sigma-phase Nb2Pt: theory against experiment

### Band gap
| source | value | notes |
|---|---|---|
| r2SCAN | 0.00 eV | calculated |
| measured | 0 eV | a metal, no gap |